Computed values

Within r2SCAN+rVV10, Zn2Hg2TeS3 (space group C2) is found to have an energy of formation of -0.50 eV/atom.
IrLiF6 (space group R-3) was studied in r2SCAN, where its density equals 5.29 g/cm³, its energy above competing phases equals -29 meV/atom and its cohesive energy equals 3.84 eV/atom.
Within r2SCAN with independent particles and HSE06's gap, at long wavelengths, Li8TaO6 (space group P-1) is found to have a long-wave birefringence by independent particles of 0.045 and a long-wave refractive index by independent particles of 1.84.
Within r2SCAN, OsZnSr2O6 (space group P21/c) is found to have a net moment of 0.20 μB/atom.
Within r2SCAN+rVV10, Sr3Ge2P4 (space group P21/c) (remark: without LO-TO splitting) is found to have a top optical phonon of 354 cm-1.
Within r2SCAN, Na3Sn5 (space group I4/mmm) is found to have a bulk modulus of 38 GPa.
zincblende MgSe was studied in r2SCAN, without spin-orbit coupling, averaged at 300 K, over all directions, where its mean hole mass equals 1.315 mₑ.
Within r2SCAN, with independent particles, D022 NbAl3 (space group I4/mmm) is found to have a film's extinction coefficient k at 193 nm of 3.35, a film's refractive index n at 193 nm of 1.52 and a thickness for an optical density of 3 at 193 nm of 32 nm.
Cu3MgFe2O8 (space group C2/m) was studied in r2SCAN+U, where its largest atomic moment equals 3.70 μB, its magnetisation equals 0.41 T, its size of the spin polarisation at Fermi level equals 100 % and its lead of parallel spins over the best other order equals -193 meV per magnetic atom.
HfZr4C5 (space group I4/m) was studied in a learned potential, quasi-harmonic to first order, on a structure that the potential relaxed and DFT didn't, where its mean linear thermal expansion at 300 K by a learned potential equals 5.3 10⁻⁶/K, its mean linear thermal expansion from 300 to 1000 K by a learned potential equals 6.3 10⁻⁶/K, its mean Grüneisen parameter at 300 K by a learned potential equals 1.55, its thermal pressure coefficient at 300 K by a learned potential equals 3.74 MPa/K, its thermal expansion along a at 300 K by a learned potential equals 5.3 10⁻⁶/K and its thermal expansion along b at 300 K by a learned potential equals 5.3 10⁻⁶/K.
A (001)-oriented surface of HgAg2SiS4 (space group I-42m) was studied in r2SCAN+rVV10, where its surface energy equals 0.45 J/m2.
Within r2SCAN, harmonic, Ti4ScS8 (space group R-3m) is found to have a lowest optical phonon at Γ (negative if imaginary) by r2SCAN of 123 cm⁻¹, a highest phonon at Γ without the LO shift by r2SCAN of 402 cm⁻¹, a lowest phonon among the waves that double the cell (negative if imaginary) by r2SCAN of -52 cm⁻¹, a most imaginary phonon (negative, or 0 if there is none) by r2SCAN of -52 cm⁻¹ and a top of the phonon spectrum by r2SCAN of 418 cm⁻¹.
Within r2SCAN, with independent particles, antiperovskite Er3TlC (space group Pm-3m) is found to have a film's extinction coefficient k at 365 nm of 2.74 and a film's refractive index n at 365 nm of 2.54.
pyrochlore Mn2Tl2O7 was studied in r2SCAN, where its volume equals 11.1 Å³/atom.
Cu6SnO8 (space group Fm-3m) was studied in r2SCAN+U, where its net moment equals 0.00 μB/atom.
Within r2SCAN+U, NiSb2O4 (space group P42/mbc) is found to have a shear modulus of 22 GPa and a Young's modulus of 59 GPa.
Within r2SCAN+D4, Nb2Te (space group P4/nmm) is found to have a net moment of 0.00 μB/atom.
Within r2SCAN+U, VLa3O6 (space group Cmc21) is found to have an energy of formation of -3.45 eV/atom.
Pd2BiTe3 (space group P-3m1) was studied in r2SCAN+rVV10, where its volume equals 25.1 Å³/atom.
A (100)-oriented surface of orthorhombic GaLaO3 (space group Pnma) was studied in r2SCAN, where its surface energy equals 1.31 J/m2.
Within r2SCAN+rVV10, Bi2SbTe3 (space group P-3m1) is found to have an energy of formation of -0.22 eV/atom.
Ag2GaAlS4 (space group I-4) was studied in HSE06, where its energy of formation equals -0.77 eV/atom.
Within r2SCAN, Ba4Ti3O10 (space group I4/mmm) is found to have an electronic permittivity of 5.36, a lowest optical vibration at Γ of -204 cm⁻¹ and a highest vibration at Γ, with the longitudinal shift of 652 cm⁻¹.
Within HSE06, cubic BAs (space group F-43m) is found to have a net moment of 0.00 μB/atom.
Within Boltzmann equation in r2SCAN, In7Ni3 (space group Im-3m) (remark: without scattering by electrons; metallic, and in good metals electrons carry most of the heat; the lattice part leaves out scattering by electrons, so may be too high) is found to have a ratio of the best direction's lattice thermal conductivity to the worst's at 300 K by the Boltzmann equation in r2SCAN of 1.00, a lattice thermal conductivity in its worst direction at 300 K by the Boltzmann equation in r2SCAN of 1.75 W/(m K) and a mean lattice thermal conductivity in r2SCAN at 300 K of 1.8 W/(m K).
α-AlLiH4 was studied in HSE06, where its theoretical band gap equals 5.73 eV.
Within r2SCAN, gamma′-AlNi3 (ISPIN = 1) is found to have a volume of 10.9 Å³/atom.
Within HSE06, Na2SiO3 (space group Cmc21) is found to have a theoretical band gap of 5.84 eV.
A (001)-oriented surface of Ti3N2 (space group Immm) was studied in r2SCAN, where its surface energy equals 1.84 J/m2.
Within r2SCAN+U with the gap of HSE06, with independent particles, CrVO4-type VPO4 is found to have a film's extinction coefficient k at 193 nm of 0.29 and a film's refractive index n at 193 nm of 2.03.
Zn2GeSe4 (space group I-4) was studied in r2SCAN, where its density equals 5.16 g/cm³, its energy above competing phases equals 16 meV/atom and its cohesive energy equals 3.03 eV/atom.
PtCoO2 delafossite was studied in r2SCAN, where its net moment equals 0.00 μB/atom.